Calculated properties

Within r2SCAN+rVV10, HfO₂ with the monoclinic P21/c structure, Lu acceptors on 12.5% of the cation sublattice, O-site vacancies (3.12%) providing charge compensation (cell and ions relaxed to zero stress, single Hf₂₈Lu₄O₆₂ SQS cell) is found to have a mean Bader charge of Lu of 2.21 e, a mean Bader charge of Hf of 2.71 e and a mean Bader charge of O of -1.37 e.

polar orthorhombic (Pca21) HfO2 with Lu on 6.25% of the cation sites and Ta on 6.25% of the cation sites (stress-free, one quasi-random Hf28Lu2Ta2O64 cell) was studied in r2SCAN+rVV10, where its mean Bader charge of Lu equals 2.22 e, its mean Bader charge of Hf equals 2.73 e, its mean Bader charge of Ta equals 3.04 e and its mean Bader charge of O equals -1.36 e.